DFT results

KSi$_2$BO$_6$ in P1
functional: HSE
theoretical band gap: 7.2 eV

BaOs2O6 in P63/mcm
functional: r²SCAN
theoretical band gap: 1.0 eV

CoMn$_2$Li$_5$P$_2$H$_6$ in C2/m
functional: r²SCAN
theoretical band gap: 1.3 eV

Li$_2$SrThO$_4$ (lithium strontium thorium oxide) in Pmc2$_1$
functional: HSE
theoretical band gap: 5.3 eV

Cs3PdH5 in P4/mbm
functional: HSE
theoretical band gap: 3.2 eV

LiSbSe$_2$ in R$\bar{3}$m
functional: HSE
theoretical band gap: 1.0 eV

Ca$_2$SnI$_6$ (calcium tin iodide) in P$\bar{3}$m1
functional: r2SCAN+rVV10
theoretical band gap: 2.3 eV

U$_2$ScB$_3$N$_3$ in Cmcm
functional: r²SCAN
theoretical band gap: 0.0 eV

Rh1 Ru2 U1 in P4/mmm, tetragonal
functional: r²SCAN
theoretical band gap: 0.0 eV

HgCrF$_6$ (mercury chromium fluoride) in R$\bar{3}$
functional: GGA-PBE
theoretical band gap: 0.2 eV

Mn$_3$Co$_8$Si$_5$ (manganese cobalt silicide) in Pm$\bar{3}$m
functional: r²SCAN
theoretical band gap: 0.0 eV

CuIrS$_4$ (copper iridium sulfide) in P2$_1$/c
functional: r²SCAN
theoretical band gap: 0.0 eV

CdZnO$_4$H$_4$ in P2$_1$
functional: HSE
theoretical band gap: 3.7 eV

Pb$_3$As$_2$O$_8$ in C2
functional: DD-r2SCANH with spin-orbit coupling
theoretical band gap: 5.3 eV

NaLaTe4 in P4/nbm
functional: HSE
theoretical band gap: 0.9 eV

K3Rh5Te10 in C2/m
functional: HSE
theoretical band gap: 0.0 eV

TlAcSe2 in R-3m
functional: HSE06 with spin-orbit coupling
theoretical band gap: 2.3 eV

Zr$_2$RbHTe$_2$ in P4/mmm
functional: r²SCAN
theoretical band gap: 0.0 eV

LuBiO2Cl2 in Pmma
functional: r2SCAN+rVV10
theoretical band gap: 4.3 eV

SnCu$_2$Br$_3$Cl$_3$ in R3
functional: HSE
theoretical band gap: 1.9 eV

Rb$_3$KNa$_2$P$_2$ (rubidium potassium sodium phosphide) in P$\bar{4}$m2
functional: DD-RSH-CAM with spin-orbit coupling
theoretical band gap: 1.9 eV

NaBeP (sodium beryllium phosphide) in Pnma
functional: DD-r2SCANH
theoretical band gap: 2.5 eV

Li$_3$NbO$_4$ (lithium niobium oxide) in Pnma
functional: HSE
theoretical band gap: 6.9 eV

Li$_3$LaP$_2$ (lithium lanthanum phosphide) in P$\bar{3}$m1
functional: HSE
theoretical band gap: 1.0 eV